SiO2 on Si(001) (model 2), Si atom (bonded to 4 O at 1.58 to 1.80 Å; 0.0 Å from the defect's centre; 1.5 Å into the amorphous SiO2 from the interface) at a Si dangling bond (backed by three O) (charge +1; 1.5 Å into the amorphous SiO2 from the interface) in a stack
functional: r2SCAN ΔSCF on HSE06 geometries
remark: atoms' shifts narrowly missed their lab check; one small model of the interface; the frozen core made Si's shifts 12% too large in test molecules; includes this model's interface dipole
core-level Si 2p binding-energy shift (relative to the mean line inside the Si without the defect): 4.91 eV